Simulation summary

crystal; system; theory; remark; ligand uptake energy (negative = exothermic) [eV]
fluorinated (-111) facet of m-ZrO2 carrying 18.0 F per square nanometre; "reaction Zr* + F* + Sn(acac)2(g) → Zr(acac)* + SnF(acac)(g) at a top Zr atom (originally bonded to 6 F; already out on the surface, 6.4 Å from its lattice site), reconstructed surface, 1.33 nm² cell"; rev-vdW-DF2//r2SCAN+rVV10; "not checked against measurements; includes a rearrangement of the surface; the surface has many rebuilt forms, and lower ones may exist; the surface is metastable, as it has a lower form"; -1.00